Relaxed structures from a DFT study of these cases:
- a Ga vacancy with added 3 H near the interface of amorphous Al2O3 on β-Ga2O3(-201)
- a Ga vacancy near the interface of amorphous Al2O3 on β-Ga2O3(-201)

They can include metastable forms and reference structures, such as a clean host or a free molecule. Learned potentials proposed many of the starting structures, and made any amorphous part.

A periodic cell (Al48Ga59H3O162, charge +2, net moment 2 μB), relaxed in r2SCAN:
272
Lattice="10.5862 0 0 0.3246 10.5813 0 0 0 25.3893" pbc="T T T"
Al 0.43 9.951 0.037
Ga 5.936 8.702 0.132
Ga 3.653 6.67 0.239
Ga 7.791 0.167 0.444
Ga 9.846 2.268 0.363
Ga 1.659 4.241 0.465
O 3.353 4.867 0.79
O 5.427 6.957 0.764
O 7.588 9.078 1.006
O 0.957 2.669 1.067
O 0.376 5.529 1.059
O 4.733 9.974 1.102
O 9.56 0.483 1.164
O 3.853 1.932 1.245
O 6.167 4.039 1.169
O 8.36 6.148 1.156
O 6.622 1.456 1.257
O 2.573 7.721 1.263
O 10.46 8.508 1.287
O 1.817 10.447 1.301
O 8.757 3.408 1.373
Ga 6.426 5.899 2.025
Ga 4.312 3.778 2.089
Ga 2.05 1.616 2.238
Ga 1.01 7.207 2.245
Ga 8.662 8.036 2.189
Ga 3.181 9.293 2.173
Ga 5.036 0.807 2.438
Ga 7.237 2.912 2.498
Ga 9.344 4.966 2.483
Ga 10.816 10.129 2.632
O 2.725 3.239 3.137
O 4.902 5.332 3.109
O 7.087 7.378 3.141
O 3.288 0.4 3.297
O 5.479 2.531 3.342
O 9.867 6.732 3.251
O 7.639 4.645 3.357
O 2.049 6.045 3.404
O 4.265 8.2 3.402
O 1.464 8.848 3.395
O 9.229 9.464 3.435
O 0.601 1.094 3.476
O 10.495 3.934 3.541
O 6.438 10.263 3.501
O 8.307 1.771 3.586
Ga 3.754 6.513 3.952
Ga 5.96 8.548 4.021
Ga 1.626 4.38 4.062
Ga 7.772 0.111 4.167
Ga 9.985 2.278 4.153
Ga 9.732 6.888 5.135
Ga 3.173 0.532 5.158
Ga 5.369 2.639 5.209
Ga 7.551 4.762 5.214
Ga 1.353 8.968 5.244
O 4.875 0.951 5.732
O 9.257 5.205 5.715
O 0.835 7.285 5.718
O 3.045 9.439 5.732
O 7.066 3.076 5.757
O 2.043 1.735 5.947
O 4.212 3.856 5.907
O 1.477 4.504 5.922
O 6.396 5.971 5.911
O 3.65 6.621 5.853
O 8.576 8.068 5.926
O 5.83 8.723 5.906
O 7.664 0.26 6.004
O 9.854 2.401 5.996
O 10.76 10.182 5.956
Ga 2.661 3.278 6.941
Ga 4.851 5.383 6.907
Ga 7.043 7.486 6.945
Ga 4.067 8.343 6.909
Ga 0.475 1.151 6.966
Ga 8.093 2.022 7.03
Ga 10.278 4.149 6.994
Ga 1.873 6.255 6.957
Ga 9.212 9.591 6.983
Ga 6.237 10.476 6.996
O 5.284 7.111 7.945
O 2.502 7.803 7.948
O 9.306 0.773 8.008
O 6.527 1.441 8.01
O 0.916 2.913 7.998
O 8.727 3.565 8.017
O 3.113 5.039 7.955
O 0.333 5.668 7.987
O 7.429 9.224 8.007
O 4.649 9.902 8.002
O 1.513 0.09 8.176
O 3.722 2.248 8.179
O 5.885 4.34 8.213
O 8.073 6.414 8.2
O 10.243 8.514 8.188
Ga 3.177 0.599 8.719
Ga 5.408 2.659 8.788
Ga 7.583 4.752 8.806
Ga 9.764 6.845 8.795
Ga 1.341 8.995 8.768
H 4.375 9.096 9.457
Ga 3.043 5.101 9.808
Ga 5.328 7.131 9.804
Ga 9.247 0.875 9.875
Ga 0.799 3.027 9.869
Ga 7.395 9.347 9.885
O 4.266 8.581 10.295
O 0.345 1.339 10.441
O 2.511 3.464 10.41
O 6.953 7.64 10.436
O 4.686 5.575 10.469
O 9.075 9.789 10.455
O 3.16 0.645 10.584
O 8.081 2.09 10.638
O 1.788 6.247 10.553
H 2.012 7.192 10.642
O 1.234 9.093 10.588
O 6.232 10.556 10.641
O 5.318 2.766 10.651
O 10.247 4.229 10.665
O 7.485 4.867 10.677
O 9.684 6.947 10.658
Ga 1.423 0.141 11.6
Ga 6.524 1.508 11.63
Ga 3.546 2.381 11.651
Ga 8.703 3.628 11.653
Ga 5.742 4.486 11.713
Ga 0.26 5.774 11.75
Ga 7.948 6.605 11.732
Ga 10.207 8.677 11.662
Ga 4.651 9.994 11.656
O 2.023 1.764 12.641
O 4.782 1.176 12.71
O 6.958 3.272 12.743
O 4.163 3.933 12.673
O 6.349 6.033 12.72
O 8.568 8.152 12.67
O 3.024 9.668 12.665
O 10.785 10.223 12.692
O 9.111 5.356 12.808
O 0.596 7.403 12.817
H 2.865 7.497 12.791
O 5.712 8.888 12.818
O 7.548 0.449 12.87
O 9.725 2.562 12.873
O 1.318 4.642 12.858
O 3.533 6.792 12.893
Ga 9.273 0.856 13.316
Ga 0.854 2.946 13.371
Ga 2.978 5.087 13.443
Ga 7.409 9.335 13.372
Ga 5.235 7.261 13.467
Al 2.847 9.741 14.392
Al 4.711 1.2 14.494
Al 6.919 3.351 14.527
Al 9.171 5.443 14.62
Al 0.568 7.593 14.566
O 6.329 1.739 15.027
O 4.509 10.152 14.987
O 8.56 3.825 15.146
O 2.205 8.21 15.085
O 1.346 0.198 15.201
O 9.119 0.958 15.184
O 0.781 2.884 15.228
O 5.701 4.495 15.229
O 0.218 5.928 15.158
O 7.293 9.472 15.24
O 2.928 5.033 15.254
O 8.052 6.64 15.344
O 5.362 7.35 15.315
O 3.573 2.281 15.367
O 10.029 8.716 15.401
Al 6.46 6.042 15.921
Al 7.381 0.623 16.035
Al 1.917 1.699 16.001
Al 4.105 3.873 16.089
Al 10.538 10.315 16.136
Al 9.688 2.682 16.221
Al 5.616 9.033 16.151
Al 1.399 5.1 16.412
Al 8.504 8.262 16.407
Al 2.414 8.27 16.866
O 0.121 1.311 17.139
O 5.757 0.096 17.163
O 7.99 2.139 17.169
O 10.52 4.13 17.203
O 3.993 9.027 17.247
O 8.779 10.136 17.214
O 1.619 6.738 17.329
O 6.788 8.054 17.335
O 2.684 4.12 17.406
O 6.938 5.237 17.414
O 1.071 9.347 17.485
O 2.637 0.998 17.566
O 5.127 3.478 17.706
O 9.373 7.184 17.713
Al 4.143 0.116 17.913
Al 6.996 3.412 18.106
Al 1.117 0.361 18.235
Al 8.222 5.961 18.36
Al 7.687 0.545 18.643
Al 0.434 7.396 18.592
Al 3.817 4.108 18.722
Al 10.228 4.122 18.921
O 8.479 4.267 18.993
Al 6.614 8.284 19.094
O 6.63 1.924 19.242
O 4.142 5.572 19.648
O 10.715 5.788 19.558
O 4.341 0.455 19.671
O 7.5 6.843 19.714
O 2.022 7.905 19.683
O 4.899 8.355 19.698
O 7.527 9.673 19.681
O 0.946 0.126 19.927
O 9.066 0.775 19.858
O 0.444 2.894 19.897
O 10.231 8.681 19.912
O 3.458 2.953 20.016
Al 3.577 7.186 20.094
Al 5.168 2.091 20.309
Al 1.927 3.111 20.849
Al 4.406 9.721 20.799
Al 10.51 1.354 20.97
O 5.784 3.738 20.978
Al 1.206 9.079 20.981
Al 8.892 9.696 20.959
Al 4.995 5.32 21.337
Al 0.307 5.839 21.313
Al 7.954 6.52 21.392
O 1.642 4.696 21.691
O 9.216 5.281 21.831
O 4.05 6.894 21.782
O 2.878 9.48 21.767
O 1.534 1.819 21.945
O 8.62 8.088 21.907
O 10.507 10.284 21.908
O 5.316 1.503 21.997
O 0.815 7.405 21.985
O 6.373 6.271 22.055
O 5.53 9.336 22.08
O 9.438 2.243 22.214
O 7.744 0.071 22.303
Al 6.086 0.114 22.777
Al 5.572 3.163 22.791
O 4.261 4.44 22.768
Al 5.446 7.662 22.831
Al 8.846 3.779 22.904
Al 2.627 4.783 23.202
Al 9.199 0.692 23.263
O 7.16 3.734 23.5
Al 3.084 9.44 23.583
Al 1.71 1.735 23.697
Al 8.6 8.284 23.713
Al 0.941 7.398 23.75
O 6.891 7.971 23.973
O 3.032 0.558 24.105
O 2.029 3.421 24.146
O 2.16 6.176 24.187
O 9.832 7.038 24.226
O 4.242 8.185 24.177
O 1.485 8.989 24.233
O 0.195 1.048 24.338
O 5.255 2.43 24.422
O 9.735 4.164 24.388
O 9.374 9.742 24.377
O 6.161 10.506 24.514
O 8.227 1.678 24.663
Al 4.463 0.99 25.175
Al 6.798 2.906 25.177
Al 9.556 5.656 25.305

A periodic cell (Al48Ga59H3O162, charge +2, net moment 2 μB), relaxed in r2SCAN:
272
Lattice="10.5862 0 0 0.3246 10.5813 0 0 0 25.3893" pbc="T T T"
Al 0.444 9.946 0.028
Ga 5.954 8.693 0.131
Ga 3.669 6.669 0.221
Ga 9.866 2.264 0.347
Ga 7.809 0.156 0.43
Ga 1.681 4.235 0.458
O 3.372 4.865 0.798
O 5.44 6.953 0.774
O 7.602 9.074 1.017
O 0.976 2.666 1.073
O 0.39 5.518 1.066
O 4.753 9.966 1.101
O 9.577 0.477 1.163
O 3.874 1.923 1.241
O 6.196 4.028 1.159
O 8.379 6.139 1.158
O 6.644 1.446 1.258
O 2.597 7.709 1.27
O 10.477 8.501 1.292
O 1.836 10.442 1.302
O 8.795 3.397 1.388
Ga 6.455 5.891 2.011
Ga 4.338 3.77 2.076
Ga 2.072 1.61 2.232
Ga 1.03 7.198 2.237
Ga 8.686 8.032 2.187
Ga 3.203 9.288 2.163
Ga 5.062 0.803 2.427
Ga 7.265 2.905 2.486
Ga 9.374 4.956 2.479
Ga 10.834 10.126 2.622
O 2.755 3.228 3.143
O 4.937 5.318 3.105
O 7.116 7.368 3.146
O 3.312 0.396 3.296
O 5.505 2.527 3.336
O 9.892 6.726 3.256
O 7.669 4.639 3.357
O 2.069 6.043 3.411
O 4.287 8.201 3.406
O 1.485 8.844 3.389
O 9.255 9.457 3.447
O 0.624 1.084 3.484
O 6.458 10.263 3.505
O 8.326 1.77 3.595
O 10.519 3.934 3.557
Ga 3.785 6.503 3.926
Ga 5.987 8.543 4.007
Ga 10.007 2.273 4.148
Ga 1.655 4.371 4.054
Ga 7.794 0.107 4.163
Ga 9.763 6.894 5.134
Ga 3.198 0.537 5.152
Ga 5.392 2.644 5.196
Ga 7.584 4.767 5.206
Ga 1.379 8.975 5.223
O 4.899 0.959 5.733
O 9.286 5.215 5.732
O 0.862 7.297 5.735
O 3.066 9.445 5.739
O 7.085 3.087 5.761
O 3.694 6.61 5.831
O 2.068 1.741 5.949
O 4.241 3.858 5.909
O 1.502 4.506 5.921
O 6.439 5.973 5.924
O 8.614 8.072 5.944
O 5.871 8.725 5.9
O 7.688 0.265 6.005
O 9.873 2.405 5.997
O 10.794 10.179 5.978
Ga 2.692 3.28 6.941
Ga 4.888 5.383 6.906
Ga 1.916 6.225 6.917
Ga 4.139 8.336 6.858
Ga 0.498 1.166 6.964
Ga 8.114 2.034 7.016
Ga 10.299 4.161 7.004
Ga 7.085 7.485 6.959
Ga 9.237 9.599 6.989
Ga 6.267 10.492 6.995
O 5.324 7.117 7.942
O 2.603 7.748 7.915
O 9.318 0.784 8.013
O 6.555 1.454 8.018
O 0.929 2.917 7.997
O 8.75 3.57 8.03
O 3.136 5.036 7.953
O 0.382 5.676 8.017
O 7.463 9.236 8.015
O 4.677 9.913 7.992
O 1.549 0.09 8.164
O 3.752 2.258 8.176
O 5.91 4.355 8.226
O 8.12 6.425 8.22
O 10.298 8.522 8.201
Ga 1.457 8.942 8.605
Ga 3.208 0.616 8.72
Ga 5.433 2.673 8.797
Ga 7.608 4.766 8.819
Ga 9.806 6.856 8.829
H 4.402 9.134 9.42
Ga 3.008 5.131 9.805
Ga 5.3 7.162 9.804
Ga 9.176 0.968 9.865
Ga 0.778 3.064 9.867
Ga 7.395 9.369 9.893
H 10.832 9.649 10.169
O 4.225 8.622 10.253
O 0.3 1.377 10.433
O 2.492 3.486 10.393
O 6.932 7.664 10.429
O 4.653 5.608 10.474
O 1.099 9.252 10.454
O 9.101 9.824 10.453
O 3.135 0.689 10.579
O 8.023 2.144 10.641
O 1.809 6.334 10.591
O 6.218 10.57 10.639
O 5.297 2.791 10.655
O 10.221 4.268 10.657
O 7.463 4.893 10.685
O 9.665 6.997 10.694
H 2.322 6.939 11.162
Ga 3.53 2.42 11.65
Ga 4.602 10.006 11.649
Ga 1.396 0.278 11.661
Ga 6.479 1.531 11.653
Ga 8.673 3.666 11.682
Ga 5.702 4.509 11.737
Ga 7.884 6.6 11.74
Ga 0.244 5.798 11.76
Ga 10.056 8.65 11.862
O 1.988 1.844 12.636
O 2.952 9.757 12.632
O 4.753 1.188 12.71
O 4.132 3.939 12.681
O 6.314 6.048 12.725
O 8.442 8.158 12.707
O 10.733 10.251 12.66
O 7.52 0.444 12.848
O 6.931 3.286 12.756
O 9.08 5.367 12.813
O 5.633 8.88 12.8
O 9.708 2.571 12.856
O 1.303 4.683 12.863
O 3.472 6.798 12.861
O 0.502 7.422 12.862
Ga 9.227 0.881 13.339
Ga 0.818 3.011 13.397
Ga 7.291 9.366 13.399
Ga 2.976 5.152 13.461
Ga 5.119 7.245 13.461
Al 2.82 9.701 14.371
Al 4.675 1.196 14.503
Al 6.887 3.357 14.546
Al 9.142 5.448 14.635
Al 0.573 7.57 14.619
O 6.302 1.736 15.02
O 4.477 10.138 14.964
O 8.539 3.825 15.14
O 2.199 8.192 15.112
O 1.319 0.182 15.167
O 9.089 0.949 15.188
O 0.745 2.87 15.232
O 5.669 4.5 15.235
O 0.194 5.909 15.172
O 7.255 9.481 15.249
O 2.887 5.017 15.272
O 8.025 6.644 15.347
O 5.338 7.357 15.311
O 3.541 2.28 15.366
O 10.011 8.708 15.407
Al 6.43 6.052 15.926
Al 1.886 1.675 15.985
Al 7.34 0.627 16.061
Al 4.072 3.869 16.101
Al 10.52 10.308 16.146
Al 9.664 2.684 16.236
Al 5.58 9.029 16.16
Al 1.378 5.108 16.448
Al 8.479 8.255 16.416
Al 2.389 8.274 16.904
O 5.718 0.101 17.143
O 0.105 1.31 17.131
O 7.976 2.152 17.152
O 10.503 4.123 17.213
O 8.75 10.136 17.217
O 1.565 6.752 17.342
O 6.761 8.051 17.337
O 3.974 9.03 17.259
O 2.673 4.138 17.433
O 6.92 5.231 17.412
O 1.055 9.373 17.479
O 2.62 1 17.55
O 5.113 3.464 17.706
O 9.338 7.178 17.713
Al 4.121 0.121 17.918
Al 6.983 3.4 18.11
Al 1.105 0.376 18.246
Al 8.204 5.947 18.364
Al 0.378 7.418 18.635
Al 7.7 0.521 18.677
Al 3.819 4.105 18.734
Al 10.216 4.115 18.934
O 8.464 4.255 18.995
Al 6.608 8.269 19.102
O 6.636 1.905 19.239
O 10.7 5.775 19.562
O 4.341 0.448 19.673
O 4.153 5.567 19.657
O 7.483 6.821 19.723
O 2.041 7.904 19.669
O 4.9 8.346 19.707
O 7.533 9.647 19.688
O 1.01 0.16 19.938
O 9.095 0.745 19.855
O 0.444 2.89 19.901
O 10.239 8.644 19.914
O 3.466 2.944 20.023
Al 3.579 7.178 20.106
Al 5.177 2.075 20.306
Al 1.93 3.104 20.845
Al 4.402 9.713 20.801
Al 1.2 9.079 20.933
Al 8.942 9.62 20.936
Al 10.538 1.332 20.965
O 5.792 3.726 20.974
Al 5.003 5.308 21.34
Al 0.309 5.834 21.312
Al 7.957 6.497 21.397
O 1.648 4.688 21.689
O 9.222 5.258 21.837
O 4.057 6.879 21.794
O 2.88 9.463 21.764
O 8.617 8.052 21.93
O 10.534 10.264 21.907
O 5.342 1.487 21.994
O 1.547 1.823 21.955
O 0.837 7.384 21.99
O 6.379 6.251 22.07
O 5.528 9.323 22.086
O 9.449 2.221 22.209
O 7.77 0.027 22.288
Al 6.113 0.09 22.763
Al 5.583 3.149 22.781
O 4.271 4.424 22.769
Al 5.454 7.647 22.832
Al 8.861 3.757 22.899
Al 9.214 0.666 23.242
Al 2.636 4.775 23.193
O 7.173 3.717 23.494
Al 3.09 9.426 23.571
Al 1.726 1.727 23.697
Al 0.954 7.386 23.744
Al 8.607 8.268 23.715
O 6.896 7.96 23.986
O 3.044 0.543 24.105
O 2.044 3.414 24.15
O 2.171 6.16 24.199
O 9.847 7.027 24.236
O 4.247 8.169 24.184
O 1.499 8.974 24.242
O 0.21 1.038 24.339
O 5.262 2.423 24.418
O 9.746 4.141 24.394
O 9.385 9.729 24.381
O 6.185 10.5 24.509
O 8.242 1.669 24.66
Al 4.478 0.979 25.161
Al 6.81 2.89 25.16
Al 9.571 5.641 25.302

A periodic cell (Al48Ga59H3O162, charge +2, net moment 2 μB), relaxed in r2SCAN:
272
Lattice="10.5862 0 0 0.3246 10.5813 0 0 0 25.3893" pbc="T T T"
Al 0.453 9.932 0.023
Ga 5.964 8.678 0.13
Ga 3.677 6.657 0.211
Ga 9.881 2.249 0.338
Ga 7.822 0.139 0.418
Ga 1.698 4.22 0.459
O 3.385 4.853 0.809
O 5.445 6.94 0.78
O 7.612 9.063 1.021
O 0.991 2.651 1.079
O 0.401 5.498 1.071
O 4.766 9.951 1.097
O 9.591 0.461 1.163
O 3.888 1.907 1.238
O 6.218 4.013 1.155
O 8.394 6.123 1.159
O 6.66 1.433 1.253
O 2.612 7.691 1.276
O 10.491 8.485 1.297
O 1.85 10.425 1.305
O 8.825 3.38 1.398
Ga 6.471 5.878 2.001
Ga 4.356 3.756 2.074
Ga 2.089 1.593 2.23
Ga 1.047 7.179 2.235
Ga 8.702 8.018 2.179
Ga 3.219 9.272 2.157
Ga 5.08 0.788 2.414
Ga 7.289 2.891 2.475
Ga 9.401 4.937 2.473
Ga 10.852 10.109 2.619
O 4.961 5.298 3.111
O 7.137 7.349 3.143
O 2.777 3.208 3.152
O 3.331 0.38 3.295
O 5.527 2.513 3.328
O 9.915 6.708 3.257
O 7.698 4.622 3.359
O 2.085 6.028 3.423
O 4.301 8.188 3.409
O 1.502 8.826 3.394
O 9.274 9.438 3.449
O 0.643 1.064 3.488
O 6.472 10.251 3.501
O 8.344 1.758 3.596
O 10.537 3.922 3.574
Ga 3.807 6.486 3.92
Ga 6.007 8.528 3.992
Ga 7.811 0.093 4.149
Ga 10.027 2.255 4.144
Ga 1.677 4.352 4.059
Ga 3.226 0.519 5.149
Ga 9.801 6.878 5.125
Ga 5.423 2.626 5.181
Ga 7.621 4.75 5.202
Ga 1.414 8.956 5.225
O 4.926 0.946 5.729
O 7.112 3.075 5.76
O 9.318 5.21 5.755
O 3.721 6.584 5.831
O 0.891 7.283 5.755
O 3.098 9.429 5.751
O 4.267 3.819 5.921
O 1.523 4.489 5.933
O 6.473 5.948 5.929
O 8.656 8.052 5.943
O 5.909 8.701 5.885
O 7.719 0.253 5.995
O 2.095 1.719 5.956
O 9.903 2.387 5.998
O 10.834 10.161 5.989
Ga 4.917 5.353 6.894
Ga 1.97 6.206 6.906
Ga 7.118 7.471 6.938
Ga 4.18 8.337 6.878
Ga 0.537 1.141 6.976
Ga 8.144 2.022 7.003
Ga 2.727 3.236 6.959
Ga 10.335 4.137 6.994
Ga 9.271 9.585 6.977
Ga 6.298 10.477 6.978
O 3.167 4.992 7.941
O 5.348 7.102 7.925
O 2.646 7.721 7.93
O 9.348 0.775 8.007
O 6.594 1.435 8.022
O 0.954 2.911 7.998
O 8.781 3.561 8.033
O 7.513 9.223 7.991
O 4.763 9.863 7.995
O 0.43 5.672 8.062
O 1.596 0.064 8.184
O 3.764 2.186 8.216
O 5.932 4.323 8.219
O 8.138 6.419 8.226
O 10.331 8.518 8.212
Ga 1.497 8.916 8.613
Ga 3.285 0.501 8.75
Ga 5.449 2.644 8.791
Ga 7.623 4.754 8.811
Ga 9.817 6.861 8.83
Ga 9.159 0.991 9.843
Ga 3.027 5.091 9.785
Ga 5.259 7.213 9.756
Ga 7.407 9.381 9.848
Ga 0.766 3.106 9.852
H 10.818 9.625 10.148
O 0.28 1.418 10.405
O 2.495 3.453 10.397
O 4.65 5.619 10.429
O 1.683 6.264 10.398
O 6.882 7.712 10.416
O 9.097 9.846 10.441
O 1.098 9.274 10.461
O 5.902 0.01 10.597
O 3.113 0.587 10.633
O 8.017 2.171 10.632
O 10.197 4.295 10.643
O 4.063 8.43 10.554
O 5.284 2.787 10.659
O 7.452 4.918 10.678
O 9.646 7.035 10.696
H 3.619 7.837 11.204
Ga 1.325 0.338 11.6
Ga 4.693 10.028 11.588
Ga 6.486 1.57 11.652
Ga 3.531 2.447 11.676
Ga 8.664 3.698 11.682
Ga 5.684 4.549 11.721
Ga 7.852 6.635 11.72
Ga 0.22 5.835 11.763
Ga 10.021 8.685 11.867
O 1.986 1.811 12.643
H 2.585 8.66 12.573
O 10.711 10.297 12.638
O 4.717 1.177 12.704
O 6.917 3.312 12.746
O 4.111 3.992 12.669
O 6.293 6.089 12.706
O 8.412 8.19 12.7
O 2.812 9.607 12.726
O 7.514 0.473 12.835
O 9.723 2.602 12.837
O 1.317 4.713 12.813
O 9.075 5.414 12.796
O 3.435 6.924 12.837
O 5.614 8.947 12.832
O 0.515 7.486 12.865
Ga 9.216 0.927 13.352
Ga 0.835 3.043 13.389
Ga 2.969 5.263 13.427
Ga 7.288 9.403 13.428
Ga 5.099 7.281 13.457
Al 4.655 1.246 14.509
Al 6.872 3.401 14.544
Al 2.786 9.763 14.536
Al 9.12 5.501 14.619
Al 0.546 7.624 14.645
O 6.282 1.775 14.998
O 4.45 10.195 14.967
O 8.528 3.879 15.097
O 10.759 5.954 15.149
O 1.283 0.287 15.172
O 9.073 0.99 15.19
O 0.733 2.957 15.221
O 5.654 4.552 15.215
O 2.871 5.088 15.244
O 2.155 8.247 15.183
O 3.515 2.339 15.341
O 8.005 6.694 15.332
O 5.325 7.404 15.305
O 7.242 9.525 15.267
O 9.98 8.764 15.42
Al 6.416 6.096 15.927
Al 1.856 1.77 16.015
Al 7.312 0.694 16.089
Al 4.053 3.93 16.074
Al 9.63 2.753 16.229
Al 5.565 9.066 16.18
Al 10.494 10.368 16.179
Al 1.348 5.153 16.438
Al 8.455 8.287 16.427
Al 2.337 8.308 16.994
O 5.68 0.141 17.122
O 0.092 1.397 17.135
O 7.949 2.248 17.08
O 10.47 4.176 17.207
O 8.72 10.203 17.24
O 6.736 8.084 17.342
O 3.942 9.075 17.259
O 2.649 4.166 17.402
O 6.91 5.259 17.399
O 1.493 6.783 17.356
O 2.612 1.068 17.548
O 1.04 9.474 17.463
O 5.092 3.497 17.676
O 9.296 7.198 17.713
Al 4.095 0.164 17.922
Al 6.961 3.416 18.096
Al 1.091 0.455 18.262
Al 8.191 5.947 18.37
Al 7.685 0.489 18.744
Al 3.796 4.112 18.714
Al 0.307 7.423 18.687
Al 10.197 4.117 18.935
O 8.442 4.255 18.992
Al 6.593 8.255 19.118
O 6.63 1.901 19.207
O 10.672 5.768 19.572
O 2.054 7.926 19.625
O 4.341 0.452 19.674
O 4.133 5.566 19.65
O 7.463 6.807 19.731
O 4.888 8.342 19.706
O 7.526 9.62 19.714
O 1.051 0.201 19.94
O 9.101 0.742 19.865
O 0.442 2.893 19.889
O 10.239 8.631 19.912
O 3.46 2.944 20
Al 3.566 7.179 20.112
Al 5.181 2.075 20.295
Al 1.928 3.101 20.836
Al 4.394 9.712 20.798
Al 1.188 9.1 20.878
Al 8.981 9.545 20.936
Al 10.555 1.317 20.966
O 5.789 3.722 20.961
Al 4.993 5.299 21.332
Al 0.298 5.827 21.321
Al 7.95 6.476 21.406
O 1.643 4.68 21.686
O 9.215 5.235 21.842
O 4.051 6.867 21.794
O 2.877 9.453 21.753
O 10.552 10.251 21.905
O 5.364 1.478 21.982
O 1.553 1.833 21.96
O 0.858 7.359 21.989
O 8.613 8.014 21.954
O 6.369 6.234 22.076
O 5.521 9.313 22.084
O 9.455 2.202 22.206
O 8.111 10.572 22.281
Al 6.128 0.072 22.75
Al 5.586 3.14 22.771
O 4.265 4.406 22.759
Al 5.454 7.637 22.832
Al 8.866 3.736 22.898
Al 9.223 0.641 23.228
Al 2.633 4.765 23.187
O 7.176 3.7 23.488
Al 3.089 9.411 23.556
Al 1.734 1.718 23.694
Al 0.963 7.373 23.735
Al 8.604 8.246 23.721
O 6.891 7.946 23.995
O 3.048 0.529 24.099
O 2.052 3.405 24.155
O 2.177 6.143 24.209
O 9.858 7.013 24.243
O 4.245 8.155 24.183
O 1.506 8.958 24.246
O 0.22 1.024 24.339
O 5.261 2.414 24.411
O 9.752 4.12 24.396
O 9.39 9.713 24.383
O 6.196 10.492 24.501
O 8.252 1.657 24.656
Al 4.484 0.964 25.148
Al 6.812 2.87 25.147
Al 9.585 5.624 25.299
